DFT results

We ran hybrid DFT (HSE06) on Ga2BAsS2 [P3m1] and found that its calculated min. direct gap is 2.81 eV.
We ran r2SCAN+U on Cu3ScIn2O6 [P6_3/mcm] and found that its V/N is 13.4 Å3/atom.
When Nd3ON2 [Immm] is calculated with DFT (r2SCAN), the ρ is 7.91 g/cc, the signed distance to the hull of all other phases (positive above) is -4 meV atom⁻¹ and the density of states at the Fermi level is 0.19 per eV per atom.
We ran hybrid DFT (HSE06) on β-Lu2Si2O7 and found that its lattice contribution to the thermal conductivity at 300 K, maximum over all directions (Boltzmann transport, HSE06) is 11.79 W/mK.
When Nb2VMo2ReAl2 [C2] is calculated with DFT (r2SCAN), the V/N is 15.4 Å3/atom.
When BaNb3S6 [P-62m] is calculated with DFT (r2SCAN), the V/N is 23.2 Å3/atom.
When ordered Ba0.5Sr0.5O [Fd-3m] (gap: G0W0) is calculated with the Bethe-Salpeter equation (on r2SCAN's bands, from G0W0's gap), the calculated first bright exciton energy (based on the G0W0 gap) is 4.03 eV.
We ran DFT (r2SCAN) on NaLuF4 [Pnma] and found that its magnetization M is 0.00 μB per atom.